Calculated properties

InP, defect pair of an indium monovacancy and a phosphorus monovacancy, charge +1, spin 1/2, about Cs symmetry, nucleus: In with 4 P at 2.53 to 2.58 Å, 2.55 Å from the atom with the most spin, mean of 2 alike by r2SCAN on HSE06 geometries (remark: the isotropic part lacks core polarization; in a test radical the isotropic part was over 25% off the all-electron value) → ¹¹⁵In isotropic hyperfine constant -99.0 MHz, ¹¹⁵In anisotropic HF coupling A$_{aniso}$ (A∥ = A$_{iso}$ + 2A_aniso) 3.13 MHz
bixbyite In$_{2}$O$_{3}$ (space group Ia$\bar{3}$), defect pair of magnesium on the indium site and an indium monovacancy, charge -1, spin 1/2, on the In site with 6 O at a mean 2.18 Å and the In site with 6 O at a mean 2.19 Å, about C1 symmetry, nucleus: In with 6 O at 2.11 to 2.47 Å, 2.47 Å from the atom with the most spin by HSE06 (remark: the isotropic part lacks core polarization) → ¹¹⁵In isotropic hyperfine constant -36.9 MHz, ¹¹⁵In anisotropic HF coupling A$_{aniso}$ (A∥ = A$_{iso}$ + 2A_aniso) -0.42 MHz
InGaZnO4 (space group P2/m), Si on Ga's site next to a vacancy of Ga, Ga and Zn ordered in rows, charge -1, spin 1/2, about C1 symmetry, nucleus: In with 6 O at 2.09 to 2.29 Å, 4.83 Å from the atom with the most spin by DD-PBE0 on HSE06 geometries (remark: this charge is never the stable one; the isotropic part lacks core polarization) → ¹¹⁵In isotropic hyperfine constant -11.8 MHz, ¹¹⁵In anisotropic HF coupling A$_{aniso}$ (A∥ = A$_{iso}$ + 2A_aniso) 0.41 MHz
ZnO, defect pair of indium on the zinc site and a zinc monovacancy, charge +1, spin 1, about Cs symmetry, nucleus: In with 4 O at 1.99 to 2.14 Å, part of the defect, 4.57 Å from the atom with the most spin by r2SCAN on HSE06 geometries (remark: the isotropic part lacks core polarization) → ¹¹⁵In isotropic hyperfine constant -12.4 MHz, ¹¹⁵In anisotropic HF coupling A$_{aniso}$ (A∥ = A$_{iso}$ + 2A_aniso) 0.29 MHz
diamond cubic Si (space group Fd-3m), B on Si's site next to In on Si's site, charge -1, spin 1/2, about C3v symmetry, nucleus: In with 1 B at 2.46 Å and 3 Si at 2.56 Å, part of the defect, 2.46 Å from the atom with the most spin by r2SCAN on HSE06 geometries (remark: the isotropic part lacks core polarization; in a test radical the isotropic part was over 25% off the all-electron value) → ¹¹⁵In isotropic hyperfine constant -82.2 MHz, ¹¹⁵In anisotropic HF coupling A$_{aniso}$ (A∥ = A$_{iso}$ + 2A_aniso) 76.7 MHz